Computed values

We ran r²SCAN on BaAgMnSe3 [P2_1/m] and found that its bulk resistivity times mean free path along the axis where the product is largest is 351 ×10⁻¹⁶ Ω m² and its spin polarization of the current is 95 %. When Co2Si3P [P-4m2] is calculated with r²SCAN, the V/N is 12.4 Å³/atom. When KLi2AsO4 [I-42m] is calculated with r²SCAN, the energy spacing of the two uppermost valence bands is 0.00 eV. When Zr2Ir2In [P4/mbm] is calculated with r²SCAN, the imaginary dielectric function ε2 (interband only) at 0.5 eV is 71, the imaginary dielectric function ε2 (interband only) at 0.75 eV is 52, the imaginary dielectric function ε2 (interband only) at 1 eV is 44, the imaginary dielectric function ε2 (interband only) at 1.25 eV is 39, the imaginary dielectric function ε2 (interband only) at 1.5 eV is 25 and the imaginary dielectric function ε2 (interband only) at 2 eV is 18. When YPt4Al3 [R-3m] is calculated with r²SCAN, the ħω_p is 5.05 eV, the rms Fermi velocity ⟨v_F²⟩^(1/2) is 8.69 ×10⁵ m/s, the ρλ is 17.3 ×10⁻¹⁶ Ω m², the smallest principal plasma frequency is 3.64 eV, the maximum Drude plasma frequency is 5.63 eV and the electrical resistivity times electron mean free path (ρ·λ) for transport along the best axis is 13.8 ×10⁻¹⁶ Ω m². When SrHgNpI6 [P312] is calculated with r2SCAN+rVV10, the electron DOS mass mde is 13 m₀, the effective density of states in the conduction band at 300 K is 1.2e+21 per cm³, the energy offset of the next same-spin conduction band is 0.00 eV, the effective mass (holes) is 1.7 m₀, the hole density-of-states effective mass is 1.8 m₀ and the Nv at 300 K is 6e+19 per cm³. We ran r2SCAN+rVV10 on Co5RhTe12 [C2/m] and found that its DOS at EF is 0.45 per eV per atom. We ran r²SCAN on Ti2VAl [Cmcm] and found that its real part of the dielectric function at 633 nm is 6.4 and its imaginary permittivity ε″ at 633 nm is 26. We ran r2SCAN+SOC on K2Y2ZrS6 [C2/m] and found that its valence-band spin splitting Δv is 0.00 meV, its valence-band linear Rashba/Dresselhaus spin-splitting coefficient is 0.00 eV Å, its SOC-induced conduction-band spin splitting is 0.00 meV and its spin-splitting parameter α of the conduction band is 0.00 eV Å. When Hf3CoN [Cmcm] is calculated with r²SCAN, the mean local plus induced spin moment per Co atom is 0.71 Bohr magnetons. When Sr2SnS5 [P21212] is calculated with r²SCAN, the slope of Eg versus pressure is 28.1 meV/GPa, the computed derivative of the band gap with respect to ln V is -1.32 eV, the computed hydrostatic deformation potential of the lowest direct gap (dE/d ln V) is -1.35 eV and the inverse volume compressibility is 46.8 GPa. When Cu2CdO4 [I4_1/amd] is calculated with r²SCAN, the convex hull distance ΔE_hull is 76 meV/atom, the cohesive energy is 3.68 eV atom⁻¹ and the calculated density is 5.88 g/cm^3.